{"compound": "Fe₄Co₅", "space_group": "I4/mmm, #139", "method": "r2SCAN", "remark": "doubtful: it relaxed to a cell whose proportions differ from the given one's by over 8%", "near-Fermi-level density of states (DOS, window half-width ≈ 0.2 eV) [states/eV per atom]": 0.729, "DOS spin polarization near EF [%]": -65.86, "elastic tensor component C11 [GPa]": 339.9, "elastic tensor component C12 [GPa]": 127.3, "elastic tensor component C13 [GPa]": 147.0, "elastic tensor component C33 [GPa]": 219.9}
{"compound": "Ti3Pt2PdGa2Al", "space_group": "Amm2", "method": "AM05", "remark": "doubtful: the average over energy may be far from the value at the Fermi level itself, and can even change the other way", "near-Fermi-level density of states (DOS, window half-width ≈ 0.2 eV) [states/eV per atom]": 0.624}